First-principles data

Task: estimate the ωB97M-V//ωB97X-D3(BJ) result for the gas-phase dissociative ionization e⁻ + HCOOMe → CH3OCO + H⁺ + 2 e⁻ (parent molecule: methyl formate).
Answer: thermochemical reaction threshold ΔE(0 K) 17.67 eV

Q: What does ωB97M-V/SMD//B3LYP-D4 give for the aqueous cleavage of the Si-O bond of Si(C2H5)(OH)2-OSiH3 (a cluster model of a low-k film or a silane's monolayer) by water (associative pathway in pure water, 3 extra explicit H2O) (remark: this method missed its lab check; in ωB97M-V/SMD it lies below a neighboring minimum, so is no barrier from that side)?
A: The Gibbs free energy of the first transition state (Si-O bond formation and 2 H transfers) relative to the separated reactants at 25 °C is 106.5 kJ/mol and the Gibbs energy of the Si–O cleavage/H-transfer transition state TS2 at 25 °C relative to the reactants at infinite separation is 107.5 kJ/mol.

Task: estimate the ωB97M(2)//PBE0-D3(BJ) result for the gas-phase reaction WBr6 + H2 → WHBr5 + HBr (remark: not checked against measurements).
Answer: reaction enthalpy change, ΔH$_{rxn}$ (298 K) 53.1 kJ/mol

Q: What does RPBE//r2SCAN+rVV10 give for the etch step SF4(g) → F (on 1 Mg) + SF3 (on 2 Mg and 1 O) (SF4 breaking its S-F bond) on clean MgO(100) surface (A$_{cell}$ = 1.41 nm²) (remark: not checked against measurements)?
A: The reaction energy from separated reactants to product is -0.07 eV.

Task: estimate the HSE06 hybrid DFT result for the B-N pair ($\mathrm{B_{Si}}$–$\mathrm{N_{O}}$) in α-quartz SiO$_{2}$ (charge -1, spin 1/2, about C1 symmetry, nucleus: N with 1 B at 1.53 Å and 1 Si at 1.69 Å, part of the defect and with the most spin).
Answer: spin-up minus spin-down p occupation in the atom's PAW sphere 0.545 electrons

Task: estimate the ωB97M-V/SMD//B3LYP-D4 result for the first TS on the Zr–O cleavage pathway for F⁻ attack on the ZrO$_{2}$ model cluster Zr(OH)$_{3}$-OZr(OH)$_{3}$ in aqueous solution (3 further explicit waters, etchant at 1 mol/L, a path on which the metal first binds the new group; at this point: Zr-F forms).
Answer: Zr–O(leaving group) Wiberg bond index 0.50, charge of the central Zr in Knizia's intrinsic atomic orbital scheme 1.77 e, leaving-oxygen IAO charge -0.84 e and bond order (Wiberg) of the nascent Zr–F bond 0.06

Task: estimate the rev-vdW-DF2 result for the splitting of adsorbed CH$_{3}$CH$_{2}$CHC into adsorbed CH$_{3}$CHCHC and one hydrogen adatom on the silicon-terminated (210) face of TiSi (axis lengths b < c < a) (remark: this method missed its lab check).
Answer: forward barrier E$_{a}$,fwd, referenced to the adsorbed reactant 0.37 eV

Q: What does r2SCAN+rVV10 give for CoCp(CO)2 adsorbed on bare bixbyite In2O3(111) (non-dissociative adsorption, θ = 0.56 nm⁻²)?
A: The d$_{min}$(O_ads-In_surf) is 2.53 angstrom, the largest change in Co–C bond distance upon adsorption is 0.040 angstrom and the maximum change in C–C bond length upon adsorption is -0.010 angstrom.

Task: estimate the ωB97X-D3(BJ) result for gaseous PbF2 (name: lead difluoride).
Answer: ZPE 0.077 eV

Task: estimate the PBEsol on HSE06 geometries result for the Fe interstitial ($\mathrm{Fe_{i}}$) in hexagonal GaN (charge +2, spin 2, about Cs symmetry, nucleus: Fe with 3 N at 1.93 to 2.08 Å and 6 Ga at 2.31 to 2.60 Å, part of the defect and with the most spin) (remark: transition-metal guests' couplings missed their lab check; the orbital term is left out, and may be large).
Answer: A$_{iso}$(⁵⁷Fe) -12.3 MHz and ⁵⁷Fe dipolar hyperfine parameter A$_{dip}$ (A∥ = A$_{iso}$ + 2A_dip) 4.34 MHz

Task: estimate the r2SCAN+rVV10 result for a surface O atom (bonded to 2 Zr, and to Si of the adsorbate; 0.2 Å above the adsorbate-free surface's top heavy atom) beside reacted Si2Cl6 (split into Cl4Si2 (on O and Zr) and 2 × Cl (on Zr)) on bare monoclinic ZrO2(-111) (coverage 0.75 per nm²) (remark: other products may be lower).
Answer: d$_{min}$(O–Zr) 2.24 angstrom, d$_{max}$(O–Zr) 2.30 angstrom and bond length between surface O and adsorbate Si 1.61 angstrom

Task: estimate the DFT (PBEsol) result for a 6-atom Ni cluster on bare tetragonal W2N(001), of the β-Mo2N type (lowest heaped or upright form) (remark: the surface is metastable, as it has a lower form).
Answer: shortest Ni-Ni distance in the cluster 2.24 angstrom, shortest bond length to surface N 1.85 angstrom, q$_{B}$(cluster) -0.65 e, Hirshfeld net spin population N↑ − N↓ of the cluster 1.8 μ_B and cluster–support adhesion energy, E$_{adh}$ (gas-phase cluster fixed in the adsorbed geometry as reference, positive for binding) 12.83 eV

Task: estimate the r2SCAN-D4//ωB97X-D3(BJ) result for gaseous Mo(C2H4) (name: (ethylene)molybdenum) (remark: not checked against measurements).
Answer: vertical ionization potential 7.23 eV, adiabatic ionization potential 6.68 eV and vertical EA 0.37 eV

Q: What does transition-state theory on r2SCAN+rVV10 give for the reaction O-H* + Si(nPr)(OMe)3 → O-Si(nPr)(OMe)2* + MeOH (Si(nPr)(OMe)3 = trimethoxy(propyl)silane) on amorphous HfO$_{2}$ with 6.7×10¹⁴ OH/cm² (surface cell area 1.19 nm², p = 10 Pa) (remark: this method missed its lab check on sticking probabilities; one patch of a glass that a learned potential made; other bonds change too)?
A: The log10(net TOF / s⁻¹) at 150 °C, without competing reactions is 3.5, the log10(net TOF / s⁻¹) at 250 °C, without competing reactions is 2.4, the log10(net TOF / s⁻¹) at 350 °C, without competing reactions is 1.1 and the log10(net TOF / s⁻¹) at 450 °C, without competing reactions is 0.1.

Q: What does r2SCAN+rVV10//rev-vdW-DF2 give for surface-bound MoOI$_{2}$ on silicon-terminated tetragonal MoSi$_{2}$(112) (remark: the same calculation in rev-vdW-DF2 missed its lab check on binding energies; some starts fell apart, so it may be short-lived)?
A: The ΔG$_{ads}$ (harmonic approximation, 200 °C, 10 Pa) is -3.27 eV, the ΔG$_{ads}$ (harmonic approximation, 300 °C, 10 Pa) is -2.96 eV and the ΔG$_{ads}$ (harmonic approximation, 400 °C, 10 Pa) is -2.65 eV.

Q: What does r2SCAN with HSE06 band edges give for an As-on-Ca substitution ($\mathrm{As_{Ca}}$) in CaF$_{2}$ [Fm$\bar{3}$m, No. 225]?
A: The 0–0 transition energy for hole capture starting from charge state 0 is 5.81 eV, the Franck–Condon shift for hole capture at charge 0 is 2.37 eV, the ⟨ħω⟩ (h⁺ capture, initial q = 0) is 35 meV, the lower limit of the Huang-Rhys parameter for hole capture at q = 0 is 67.3, the classical barrier height E$_{b}$ for nonradiative h⁺ capture at q = 0 is 1.24 eV and the emission linewidth at 300 K for hole capture by the 0 charge state is 0.88 eV.